Computed values

According to r2SCAN+rVV10, the band of the twist of CH2 bonded to C and N (one mode per cell) at the reacting site before the step O-Hf(NEtMe)(OH)2* + H2O → O-Hf(OH)3* + HNEtMe (earlier: Hf(NEtMe)4 binds at O-H and loses NEtMe as HNEtMe, then H2O replaces the grafted group's NEtMe with OH, releasing HNEtMe (twice)) on Q³ α-cristobalite SiO2(101) surface (4.9 SiOH nm⁻²) (A_cell = 1.6 nm²) has a share of the named motion in the band of 57 %.